Computed values

r²SCAN predicts that ScBe$_5$ [P6/mmm, no. 191] has a stiffness coefficient c$_{11}$ of 232 GPa, a stiffness coefficient c$_{12}$ of 62.2 GPa, a stiffness coefficient c$_{13}$ of 32.2 GPa, a stiffness coefficient c$_{33}$ of 281 GPa and a stiffness coefficient c$_{44}$ of 140 GPa. r2SCAN+U gives chromic arsenate [Imma, no. 74] a stiffness coefficient c$_{44}$ of 49.5 GPa, a stiffness coefficient c$_{55}$ of 53.8 GPa and a stiffness coefficient c$_{66}$ of 53.8 GPa. r²SCAN predicts that Y3InO6 [R-3] has a stiffness coefficient c$_{11}$ of 251 GPa, a stiffness coefficient c$_{12}$ of 98.8 GPa, a stiffness coefficient c$_{13}$ of 120 GPa, a stiffness coefficient c$_{33}$ of 200 GPa, a stiffness coefficient c$_{44}$ of 59.6 GPa and a stiffness coefficient c$_{14}$ of -2.8 GPa. r²SCAN predicts that Y$_3$Cu$_6$Ga$_5$ [Immm, no. 71] has a stiffness coefficient c$_{44}$ of 47.3 GPa, a stiffness coefficient c$_{55}$ of 55.7 GPa and a stiffness coefficient c$_{66}$ of 54.9 GPa. r²SCAN gives beryllium diphosphide [P2$_1$/c, no. 14] a stiffness coefficient c$_{44}$ of 55.6 GPa, a stiffness coefficient c$_{55}$ of 75.2 GPa, a stiffness coefficient c$_{66}$ of 73.5 GPa, a stiffness coefficient c$_{15}$ of -6.1 GPa, a stiffness coefficient c$_{25}$ of 7.1 GPa and a stiffness coefficient c$_{35}$ of -0.9 GPa. r²SCAN predicts that Zr2Fe2Al [Cmmm] has a stiffness coefficient c$_{11}$ of 157 GPa, a stiffness coefficient c$_{12}$ of 95.8 GPa, a stiffness coefficient c$_{13}$ of 108 GPa, a stiffness coefficient c$_{22}$ of 197 GPa, a stiffness coefficient c$_{23}$ of 80.3 GPa and a stiffness coefficient c$_{33}$ of 147 GPa. r2SCAN+rVV10 gives MnP2S6 [R3] a stiffness coefficient c$_{11}$ of 95.2 GPa, a stiffness coefficient c$_{12}$ of 23.4 GPa, a stiffness coefficient c$_{13}$ of 3.1 GPa, a stiffness coefficient c$_{33}$ of 31.4 GPa, a stiffness coefficient c$_{44}$ of 6.4 GPa and a stiffness coefficient c$_{14}$ of -0.4 GPa. When MgCu2 (Fd-3m) is measured, the C11 is 123 GPa, the C12 is 71.7 GPa and the C44 is 42.3 GPa. r²SCAN predicts that C15 MgCu$_2$ has a stiffness coefficient c$_{11}$ of 130 GPa, a stiffness coefficient c$_{12}$ of 91.3 GPa and a stiffness coefficient c$_{44}$ of 46.7 GPa. r²SCAN predicts that NbVW$_2$ [F-43m, no. 216] has a stiffness coefficient c$_{11}$ of 387 GPa, a stiffness coefficient c$_{12}$ of 179 GPa and a stiffness coefficient c$_{44}$ of 51.7 GPa. r²SCAN gives Sc$_6$Ru$_5$Sn [Immm, no. 71] a stiffness coefficient c$_{11}$ of 218 GPa, a stiffness coefficient c$_{12}$ of 92.7 GPa, a stiffness coefficient c$_{13}$ of 104 GPa, a stiffness coefficient c$_{22}$ of 221 GPa, a stiffness coefficient c$_{23}$ of 97.4 GPa and a stiffness coefficient c$_{33}$ of 222 GPa. r²SCAN gives YCuAl$_2$ [Cmcm, no. 63] a stiffness coefficient c$_{44}$ of 66.2 GPa, a stiffness coefficient c$_{55}$ of 58.0 GPa and a stiffness coefficient c$_{66}$ of 57.3 GPa. r2SCAN+U gives LaCoF$_7$ [P2$_1$/c, no. 14] a stiffness coefficient c$_{46}$ of -17.2 GPa.